Q: What does transition-state theory on optB88-vdW//r2SCAN+rVV10 give for the reaction [C4H9S]* + Ru(EtCp)2 → EtCp* + [C4H9S]Ru(EtCp) (Ru(EtCp)2 = bis(ethylcyclopentadienyl)ruthenium) at a full inhibitor layer of butanethiol (bound by BuSH + OH* → C4H9S* + H2O; 5.6 per nm²), less one molecule per cell, on Cu2O(100) with 5.6 bridging OH per nm² (a model of copper's native oxide) (1.43 nm² cell, gas at 10 Pa) (remark: not checked against measurements; a structure isn't fully relaxed; a surface atom is drawn up, over an unknown barrier; from a constrained structure, not a true saddle; with estimated vibrations)?
A: The Arrhenius activation energy of the reaction from the adsorbed state (250 °C) is 5.05 eV, the log10 of the rate constant of the reaction from the adsorbed state in s⁻¹ (250 °C) is -34.6 and the log10 of the reaction probability per collision (250 °C) is -44.8.

Q: What does transition-state theory on r2SCAN+rVV10 give for the reaction RuCp2 → C10H9Ru* + H* (by C-H scission, with the H going to the surface's N; RuCp2 = bis(cyclopentadienyl)ruthenium) at a full inhibitor layer of pyridine (bound by pyridine → C5H4N* + ½ H2; 4.5 per nm²) on TiN (100), bare (surface cell area 1.78 nm², p = 10 Pa) (remark: not checked against measurements; from a constrained structure, not a true saddle; with estimated vibrations)?
A: The Arrhenius activation energy of the reaction from the adsorbed state (250 °C) is 3.86 eV, the log10 of the prefactor of the reaction from the adsorbed state in s⁻¹ (250 °C) is 12.8, the log10 of the rate constant of the reaction from the adsorbed state in s⁻¹ (250 °C) is -24.4 and the log10 of the reaction probability per collision (250 °C) is -35.7.

Q: What does transition-state theory on optB88-vdW//r2SCAN+rVV10 give for the reaction [C4H9O3P]H* + MoF6 → [C4H9O3P]MoF5* + HF at a full inhibitor layer of butylphosphonic acid (bound by BuPO3H2 + OH* → PC4H10O3* + H2O; 3.4 per nm²), less one molecule per cell, on a-SiO$_{2}$ (4.1 OH/nm²) (surface cell area 1.45 nm², p = 10 Pa) (remark: not checked against measurements; a higher saddle may lie on the way; from a constrained structure, not a true saddle; one patch of a glass that a learned potential made; the products lie above the transition state; the slab has a lower form; the top may be a constrained point on the way into the layer; with estimated vibrations)?
A: The Arrhenius activation energy of the reaction from the adsorbed state (400 °C) is 0.83 eV, the log10 of the rate constant of the reaction from the adsorbed state in s⁻¹ (400 °C) is 7.0 and the log10 of the reaction probability per collision (400 °C) is -3.2.

Task: estimate the transition-state theory on optB88-vdW//r2SCAN+rVV10 result for the reaction [C5H8O2]H* + RuO4 → [C5H8O2]ORuO2(OH)* at a full inhibitor layer of pivalic acid (bound by tBuCOOH + NH2* → C5H9O2* + NH3; 3.4 per nm²), less one molecule per cell, on amorphous Si$_{3}$N$_{4}$ with surface densities of 4.3 NH$_{2}$ and 4.3 NH per nm² (surface cell area 1.16 nm², p = 10 Pa) (remark: not checked against measurements; an unconfirmed saddle; its edge-sharing tetrahedra may be unusually reactive; one patch of a glass that a learned potential made; the slab has a lower form; with estimated vibrations).
Answer: Arrhenius activation energy of the reaction from the adsorbed state (250 °C) 1.17 eV, log10 of the rate constant of the reaction from the adsorbed state in s⁻¹ (250 °C) 0.5, log10 of the reverse rate constant in s⁻¹ (250 °C) -2.5 and log10 of the reaction probability per collision (250 °C) -8.0

Task: estimate the transition-state theory on optB88-vdW//r2SCAN+rVV10 result for the reaction Hf(NMe2)4 → C8H23HfN4* + H* (by C-H scission; Hf(NMe2)4 = tetrakis(dimethylamido)hafnium) at a full inhibitor layer of methanethiol (bound by MeSH → CH3S* + ½ H2; 6.3 per nm²), less one molecule per cell, on clean (0001) facet of Ru (surface cell area 1.57 nm², p = 10 Pa) (remark: not checked against measurements; the inhibitors move aside, over an unknown barrier; with estimated vibrations).
Answer: Arrhenius activation energy of the reaction from the adsorbed state (250 °C) 0.63 eV, log10 of the rate constant of the reaction from the adsorbed state in s⁻¹ (250 °C) 7.0, log10 of the reverse rate constant in s⁻¹ (250 °C) 9.5 and log10 of the reaction probability per collision (250 °C) -10.5

Q: What does transition-state theory on ωB97M-V//r2SCAN+rVV10 give for the reaction O-H* + BCl3 → O-BCl2* + HCl on a-HfO$_{2}$ (6.7 OH/nm²) (surface cell area 1.19 nm², p = 10 Pa) (remark: r2SCAN+rVV10 missed its lab check on sticking probabilities; includes a surface proton's move; one patch of a glass that a learned potential made; the products lie above the transition state; the saddle covers only an earlier part of the step; with estimated vibrations)?
A: The Arrhenius activation energy of the reaction from the adsorbed state (250 °C) is 0.34 eV and the log10 of the rate constant of the reaction from the adsorbed state in s⁻¹ (250 °C) is 9.9.

Task: estimate the transition-state theory on rev-vdW-DF2//r2SCAN+rVV10 result for the reaction O-H* + HfCl4 → O-HfCl3* + HCl at a full inhibitor layer of acetylacetone (enol) (bound by Hacac + OH* → C5H7O2* + H2O; 3.0 per nm²) on hydroxylated m-ZrO$_{2}$($\bar{1}$11) with 4.5 bridging OH/nm² (surface cell area 1.33 nm², p = 10 Pa) (remark: not checked against measurements; from a constrained structure, not a true saddle; with estimated vibrations).
Answer: Arrhenius activation energy of the reaction from the adsorbed state (250 °C) 0.80 eV, log10 of the rate constant of the reaction from the adsorbed state in s⁻¹ (250 °C) 4.6 and log10 of the reaction probability per collision (250 °C) -9.9

Task: estimate the transition-state theory on r2SCAN+rVV10 result for the reaction MoO2Cl2 → MoO2Cl* + Cl* on TiC (100), bare (surface cell area 1.21 nm², p = 10 Pa) (remark: this method missed its lab check on sticking probabilities; the saddle may be that of another motion).
Answer: Arrhenius activation energy of the reaction from the adsorbed state (250 °C) 1.15 eV, log10 of the prefactor of the reaction from the adsorbed state in s⁻¹ (250 °C) 13.8, log10 of the rate constant of the reaction from the adsorbed state in s⁻¹ (250 °C) 2.7, log10 of the reverse rate constant in s⁻¹ (250 °C) 10.8 and log10 of the forward rate per site in s⁻¹, ignoring the reverse reaction (250 °C) 2.7

Q: What does transition-state theory on rev-vdW-DF2//r2SCAN+rVV10 give for the reaction MoO2Br2 → MoOBr2* + O* at a full inhibitor layer of acetylacetone (enol) (bound by Hacac → C5H7O2* + ½ H2; 3.3 per nm²) on clean (110) facet of Mo (surface cell area 1.54 nm², p = 10 Pa) (remark: not checked against measurements; from a constrained structure, not a true saddle; the adsorbed precursor is ionized, so this holds only at about one per cell; the top may be a constrained point on the way into the layer; with estimated vibrations)?
A: The Arrhenius activation energy of the reaction from the adsorbed state (400 °C) is 0.81 eV, the log10 of the rate constant of the reaction from the adsorbed state in s⁻¹ (400 °C) is 6.3 and the log10 of the forward rate per site in s⁻¹, ignoring the reverse reaction (400 °C) is -2.4.

Task: estimate the transition-state theory on r2SCAN+rVV10 result for the reaction Ru(tmm)(CO)3 → Ru(tmm)(CO)2* + CO* (Ru(tmm)(CO)3 = tricarbonyl(trimethylenemethane)ruthenium) at a full inhibitor layer of trichloro(propyl)silane (bound by Si(nPr)Cl3 → SiC3H7Cl2* + Cl*; 2.0 per nm²), less one molecule per cell, on clean (111) facet of Cu (surface cell area 1.48 nm², p = 10 Pa) (remark: not checked against measurements; a higher saddle may lie on the way; the inhibitors move aside, over an unknown barrier; with estimated vibrations).
Answer: Arrhenius activation energy of the reaction from the adsorbed state (250 °C) 0.46 eV, log10 of the prefactor of the reaction from the adsorbed state in s⁻¹ (250 °C) 13.1, log10 of the rate constant of the reaction from the adsorbed state in s⁻¹ (250 °C) 8.6, log10 of the reverse rate constant in s⁻¹ (250 °C) 6.9 and log10 of the forward rate per site in s⁻¹, ignoring the reverse reaction (250 °C) 4.2

Q: What does transition-state theory on ωB97M-V//r2SCAN+rVV10 give for the reaction O-H* + Ru(acac)2(CO)2 → O-Ru(acac)(CO)2* + Hacac (Ru(acac)2(CO)2 = bis(acetylacetonato)dicarbonylruthenium) on a-Ta$_{2}$O$_{5}$ (4.7 OH/nm²) (surface cell area 1.27 nm², p = 10 Pa) (remark: r2SCAN+rVV10 missed its lab check on sticking probabilities; crowded by its periodic images; one patch of a glass that a learned potential made; the saddle may be that of another motion; the slab has a lower form)?
A: The Arrhenius activation energy of the reaction from the adsorbed state (250 °C) is 1.39 eV, the log10 of the rate constant of the reaction from the adsorbed state in s⁻¹ (250 °C) is 0.1, the log10 of the reverse rate constant in s⁻¹ (250 °C) is 10.0 and the log10 of the reaction probability per collision (250 °C) is -4.8.

Q: What does transition-state theory on optB88-vdW//r2SCAN+rVV10 give for the reaction BuCN → C5H8N* + H* (by C-H scission; BuCN = pentanenitrile) on clean (110) facet of W (surface cell area 1.13 nm², p = 10 Pa) (remark: r2SCAN+rVV10 missed its lab check on sticking probabilities)?
A: The Arrhenius activation energy of the reaction from the adsorbed state (250 °C) is 0.72 eV, the log10 of the rate constant of the reaction from the adsorbed state in s⁻¹ (250 °C) is 5.5, the log10 of the reverse rate constant in s⁻¹ (250 °C) is 4.2 and the log10 of the reaction probability per collision (250 °C) is 0.0.

Q: What does transition-state theory on optB88-vdW//r2SCAN+rVV10 give for the reaction [C5H7O2]* + Mo(cht)(CO)3 → [C5H7O2]Mo(cht)(CO)2* + CO (Mo(cht)(CO)3 = tricarbonyl(cycloheptatriene)molybdenum) at a full inhibitor layer of acetylacetone (enol) (bound by Hacac + OH* → C5H7O2* + H2O; 3.6 per nm²) on a-Al$_{2}$O$_{3}$ (7.2 OH/nm²) (surface cell area 1.11 nm², p = 10 Pa) (remark: not checked against measurements; an unconfirmed saddle; one patch of a glass that a learned potential made; the slab has a lower form; with estimated vibrations)?
A: The Arrhenius activation energy of the reaction from the adsorbed state (250 °C) is 1.55 eV, the log10 of the rate constant of the reaction from the adsorbed state in s⁻¹ (250 °C) is -3.1, the log10 of the reverse rate constant in s⁻¹ (250 °C) is 10.4 and the log10 of the reaction probability per collision (250 °C) is -14.9.

Q: What does transition-state theory on rev-vdW-DF2//r2SCAN+rVV10 give for the reaction WCl5 → WCl4* + Cl* on clean (0001) facet of Co (surface cell area 0.84 nm², p = 10 Pa) (remark: this method missed its lab check on sticking probabilities; its electronic state is in doubt)?
A: The Arrhenius activation energy of the reaction from the adsorbed state (250 °C) is 0.13 eV, the log10 of the rate constant of the reaction from the adsorbed state in s⁻¹ (250 °C) is 11.1, the log10 of the reverse rate constant in s⁻¹ (250 °C) is 6.6 and the log10 of the forward rate per site in s⁻¹, ignoring the reverse reaction (250 °C) is 4.1.

Q: What does transition-state theory on rev-vdW-DF2//r2SCAN+rVV10 give for the reaction MoCl5 → MoCl4* + Cl* at a full inhibitor layer of acetylacetone (enol) (bound by Hacac + OH* → C5H7O2* + H2O; 2.8 per nm²) on wurtzite CoO(0001) with 5.7 bridging OH per nm² (a model of native cobalt oxide) (surface cell area 1.40 nm², p = 10 Pa) (remark: not checked against measurements; a higher saddle may lie on the way; from a constrained structure, not a true saddle; its electronic state is in doubt; this method nearly closes the oxide's gap; with estimated vibrations)?
A: The Arrhenius activation energy of the reaction from the adsorbed state (400 °C) is 1.08 eV, the log10 of the rate constant of the reaction from the adsorbed state in s⁻¹ (400 °C) is 5.1 and the log10 of the forward rate per site in s⁻¹, ignoring the reverse reaction (400 °C) is 4.1.

Q: What does transition-state theory on optB88-vdW//r2SCAN+rVV10 give for the reaction Mo(NtBu)2(NMe2)* + H2 → MoH(NtBu)2* + HNMe2 on AlN(0001), with NH2 on three in four of the top Al atoms and NH3 on the rest, carrying the product of N-H* + Mo(NtBu)2(NMe2)2 → N-Mo(NtBu)2(NMe2)* + HNMe2 (surface cell area 1.00 nm², p = 10 Pa) (remark: not checked against measurements; the adsorbed and transition states count from slightly different forms of the surface; the polar slab has an unscreened field; the precursor's own reaction is doubtful; the reference surface relaxed to a lower form)?
A: The Arrhenius activation energy of the reaction from the adsorbed state (250 °C) is 1.77 eV and the log10 of the rate constant of the reaction from the adsorbed state in s⁻¹ (250 °C) is -7.7.